{"formula": "pristine ruthenium (0001) substrate", "case": "N atom (in C8H20N2Si; bonded to H, C and Si) of reacted SiH2(NHtBu)2 (split into C8H21N2Si (on Ru) and H (on Ru)), surface coverage 0.63 nm⁻²", "xc": "PBEsol ΔSCF on r2SCAN+rVV10 geometries", "remark": "its lab check passed, but had no case like this; other products may be lower", "nitrogen 1s electron binding energy below the Fermi level after calibration against a single experimental peak [eV]": 397.91}
{"formula": "amorphous 1:3:6 indium-gallium-zinc oxide", "case": "Zn atom (bonded to 5 O; to 4 O without the defect; 2.38 Å from the defect) at interstitial H (charge -1; as a hydroxyl; nearest metals Zn at 2.4 Å, Zn at 2.4 Å, Zn at 2.6 Å, Ga at 2.7 Å and Ga at 2.8 Å)", "xc": "r2SCAN meta-GGA", "remark": "such values missed their lab check; a learned potential made the glass; metals trap two of the electrons, and in HSE06 such forms are almost never as stable as charge +1; includes a lasting rearrangement of the glass", "zinc-67 quadrupolar coupling C_Q [MHz]": -10.4, "quadrupolar asymmetry": 0.27}
{"formula": "β-Si3N4(0001) with 6.0 surface NH2 and 6.0 surface NH species per square nanometre", "case": "reaction N-HfCl3* + NH3 → N-HfCl2(NH2)* + HCl (co-reactant's ligand exchange; following N-H* + HfCl4 → N-HfCl3* + HCl; the grafted Hf is bonded to one N and three NH2 of the surface), 1.50 nm² surface cell", "xc": "HSE06-D3(BJ)//r2SCAN+rVV10", "remark": "r2SCAN+rVV10 missed its lab check on barriers", "E_a (relative to the adsorbed state) [eV]": 1.45, "saddle-point energy relative to the separated reactants [eV]": 0.90, "activation energy of the reverse reaction starting from an intermediate [eV]": 1.13, "overall activation energy, largest rise from any state to a later one, with desorption included [eV]": 1.79}
{"formula": "N at the coincidence interface of Mo(110) with N-terminated TiN(111)", "case": "1 solute per 0.98 nm², 14:13 surface unit cell match, twist angle 0.8°, TiN strain 0.2% and -2.7%", "xc": "RPBE", "remark": "the same calculation in r2SCAN missed its lab check; an idealized interface, with no sites tried inside the TiN; the fracture surfaces are metastable", "Rice-Wang strengthening energy per solute atom (positive = strengthening, negative = embrittling), solute remaining on the TiN surface [eV]": 0.75}
{"formula": "N occupying the oxygen site in amorphous 1:1:2 In-Ga-Zn oxide", "case": "in place of an O atom that had two Ga neighbors at 1.86 and 1.88 Å and one Zn neighbor at 1.99 Å", "xc": "HISS", "remark": "a learned potential made the glass; not checked against measurements, and a related check on crystals missed; one site in one model; includes a lasting rearrangement of the glass", "(+/-) CTL below the CBM [eV]": 1.56, "(+/-) CTL above the VBM [eV]": 1.78}
{"formula": "Ga-substituted 4H-SiC (P63mc, 2.78% of Si atoms replaced, dopant density 1.3×10²¹ cm⁻³)", "case": "neutral dopant in a periodic supercell, hexagonal site with 4 C neighbors, undoped r2SCAN lattice parameters, 3m site symmetry, without SOC", "xc": "HSE06 on r2SCAN geometries", "remark": "this method missed its lab check; another form is close in energy, and other methods may prefer it", "optical mass for E ∥ c in the rigid-band model of the undoped crystal at matched hole density [m_e]": 0.937, "optical effective mass perpendicular to the c axis of the undoped host in the rigid-band approximation at the same hole concentration [m_e]": 1.08}
{"formula": "CCHCHCHC_ads on platinum (111)", "xc": "optB88-vdW//rev-vdW-DF2", "remark": "the same calculation in rev-vdW-DF2 missed its lab check", "formation energy w.r.t. CH4(g) + H2(g) [eV]": 5.03}
{"formula": "InGaZnO4", "sg": "P2/m", "case": "Se on O's site, with its cations ordered, on the O site with 1 Ga + 3 In neighbours at a mean 2.15 Å, net spin 1 μB at charge +3 and 0 μB at charge +2, in a metastable form at charge +2", "xc": "HISS + one-dimensional multiphonon theory with HSE06 coupling", "remark": "it has rearranged away from the named sites; one charge is never the lowest (negative U); an unsure charge correction; one vibration describes it poorly; other routes probably dominate; such values missed their lab check badly, and real capture can be far faster", "electron capture cross section by direct multiphonon emission at 300 K for the defect in charge state +3 [cm²]": 9.4e-17}